Computed values

compound & space group & theory & shear modulus [GPa] & Young's modulus [GPa] \\
\hline
Na2Ba(O2)(SO4) & Cmc21 & r²SCAN+rVV10 & 15 & 39 \\
Ge2HoNaTe4 & P21/m & r²SCAN+rVV10 & 23 & 56 \\
Se16O31 & P1 & r²SCAN+rVV10 & 15 & 38 \\
Ca9In2O12 & Cmcm & r²SCAN & 63 & 161 \\
Ga4PaPdSn & Pmm2 & r²SCAN & 47 & 122 \\
VO2F·H2O & P1 & r²SCAN+rVV10 & 17 & 45 \\
Y10Pt5Sn & P4/nbm & r²SCAN & 20 & 54 \\
inverse spinel Mn2NiO4 & P4122 & r²SCAN+U & 58 & 158 \\